DFT results

Crystal	System	Method	Minimum B–O_ligand bond length [Å]	Longest bond length from B to the ligand's O [Å]	Minimum boron–oxygen bond length to an OH ligand [Å]	B–OH bond length (max) [Å]
[B(HO$_{2}$)$_{2}$(OH)$_{2}$]⁻ dissolved in water	tetrahedral, singlet, ligand bound by 2 O, protonated at O ×2; ligand, in any protonation state: peroxide	B3LYP-D4/C-PCM with no outer waters	1.494	1.501	1.444	1.456